Computed values

With HSE06, we obtain for Pt2SnGeSe2 (P21) an excess enthalpy over a mechanical mixture of Pca21 PtSnSe and Pca21 PtGeSe of 22.11 meV/atom.
Calculations on YOs₂Si₂ (I4/mmm, #139) with PBEsol yield a formation energy from the elements of -0.7 eV per atom.
With TASK, we obtain for Fe₂Au₄Pd₃ (C2/m, #12) a DOS near EF (about ±0.4 eV) of 0.541 states/eV per atom, a spin polarization P close to the Fermi level of -50.59 % and a largest on-site spin moment of 3.614 Bohr magnetons.
With rMGGAC, we obtain for CrO2 (Pnma) a DOS near EF (about ±0.4 eV) of 0.333 states/eV per atom, a spin polarization P close to the Fermi level of 99.99 % and a largest on-site spin moment of 2.282 Bohr magnetons.
Calculations on In₂AlPSb₂ (Cm, #8) with PBEsol yield a calculated E_LUMO − E_HOMO of 0.162 eV.
Calculations on LaPt₃Sb (100) (I4mm, #107) (12.5-Å-thick slab) with r2SCAN+D3(BJ) yield a specific surface energy of 1.4 J m⁻².
With HSE06, we obtain for Ti₂WCu₄Al (010) (P2₁/m, #11) (6.7-Å-thick slab) a calculated band gap of 0.0 eV.
With HSEsol, we obtain for TiMo₃ (010) (Cmmm, #65) (9.0-Å-thick slab) a work function of 4.7 eV.
With EAM (force field), we obtain for Ta2Ni3Al (P63/mmc) a minimum optical phonon frequency ω_min at the Γ point (imaginary modes negative) of 45.45 cm⁻¹.
With LDA, we obtain for Sr3SeTe2 (P-3m1) a calculated band gap of 1.7 eV.
Calculations on Ge substituting for Ga (12-fold site) in SrCoGa5 (P4/mmm) (1 in 20) with vdW-DF3-opt1 (remark: doubtful: it includes the strain energy of another functional's geometry) yield a substitution energy of -0.1 eV.
With r2SCAN+D3(BJ)-ATM, we obtain for a neutral Al vacancy defect in AuAlS₂ (P4₂/m, #84) (32-atom supercell, elemental reference states) a defect formation energy of 5.8 eV.
With HSE06+D3(BJ), we obtain for a neutral O vacancy defect (site 2 of 3) in V₃O₇ (Pmmn, #59) (40-atom simulation cell) (remark: doubtful) a calculated widest DOS gap near the Fermi level EF of 1.189 eV, a M_tot per cell of 6 Bohr magnetons and a largest on-site spin moment of 1.009 Bohr magnetons.
Calculations on Ti₅In₆ (001) (Immm, #71) (13.2-Å-thick slab) with HSE06 (remark: doubtful: it includes the strain energy of another functional's geometry) yield a specific surface energy of 1.5 J m⁻².
Calculations on Pb substituting for Sn in Sr2Pt4Ga3Sn (P-4m2) (1 in 4) with LDA (remark: doubtful: it includes the strain energy of another functional's geometry) yield a substitution energy of 1.0 eV.
Calculations on I replacing Te (site 3 of 4) in TiMo₃Te₈ (Pmm2, #25) (sublattice concentration 1/16) with LDA yield a DOS near EF (about ±0.4 eV) of 0.380 states/eV per atom.
With r²SCAN, we obtain for LaYSi₂ (Amm2, #38) a volume of 24 Å³/atom.
Calculations on Sn substituting for Hf in HfTe3 (P21/m) (25% Sn) with HSEsol yield a DOS near EF (about ±0.4 eV) of 0.370 states/eV per atom.
Calculations on Cr substituting for Sn in ilmenite CdSnO3 (R-3) (1 in 8) with DD-r2SCANH yield a calculated E_LUMO − E_HOMO of 2.606 eV, a M_tot per cell of 2 Bohr magnetons and a largest on-site spin moment of 2.165 Bohr magnetons.
Calculations on a neutral Ga-on-Ir antisite in Heusler LiIrGa₂ (32-atom simulation cell) with rVV10 yield a DOS near EF (about ±0.4 eV) of 0.341 states/eV per atom.
With PET-MAD-S 1.6 (machine-learned potential), we obtain for HfNbWC₃ (P3m1, #156) a volume of 11 Å³/atom.
With r²SCAN, we obtain for MnCO₃ (010) (P2/c, #13) (14.3-Å-thick slab) (remark: not the ground state) a net magnetic moment μ of 1.0 μB/atom.
Calculations on a sheet of PbGeI4 (C2/m) (2 layers) with r2SCAN+rVV10 yield a CBM depth below vacuum of 3.8 eV.
With PBEsol, we obtain for a neutral Hg-on-Sn antisite in Cu2HgSnSe3Te (Cm) (32-atom cell) a DOS near EF (about ±0.4 eV) of 0.338 states/eV per atom.